{"compound": "amorphous Si₃N₄ surface with 4.3 NH₂ and 4.3 NH groups per nm²", "system": "surface N atom (bonded to 2 H and Si, and to B of the adsorbate; 0.9 Å below the adsorbate-free surface's top heavy atom) beside reacted B2H6 (rearranged), coverage = 0.86/nm2", "method": "r²SCAN on r²SCAN+rVV10 geometries", "remark": "one small patch, and a learned potential made the glass; the surface is metastable, as it has a lower form; other products may be lower", "ground-state partial charge on N from Bader analysis [e]": -1.66, "Q_Bader of N (final state, incl. core-hole charge) [e]": -1.47}
{"compound": "SiO₂ (amorphous, 4.1 surface OH per nm²)", "system": "N atom (in a molecule with no bond to the surface; bonded to 2 C and Si; accepting an H bond from O) of intact adsorbed trimethyl(pyrrolidino)silane, coverage = 0.69/nm2", "method": "r²SCAN on r²SCAN+rVV10 geometries", "remark": "one small patch, and a learned potential made the glass; the surface is metastable, as it has a lower form; at best metastable, as a reacted form is lower", "ground-state partial charge on N from Bader analysis [e]": -1.46, "Q_Bader of N (final state, incl. core-hole charge) [e]": -1.30, "screening electrons gained by the adsorbate with the core hole (Bader count, which overstates charge transfer)": 0.12}
{"compound": "AlN", "system": "Hᵢ–Ga_Al, charge state +1", "method": "r2SCAN meta-GGA", "Q_N (Bader, single atom at r = 3.4 Å from the defect centre) [e]": -2.40, "Q_N (Bader, single atom at r = 3.5 Å from the defect centre) [e]": -2.40, "q_Bader(Al) averaged over 4 atoms 4.0 Å from the defect center [e]": 2.41, "Q_Al (Bader, single atom at r = 4.5 Å from the defect centre) [e]": 2.41, "Q_N (Bader, single atom at r = 4.8 Å from the defect centre) [e]": -2.46, "Q_Al (Bader, single atom at r = 5.0 Å from the defect centre) [e]": 2.41}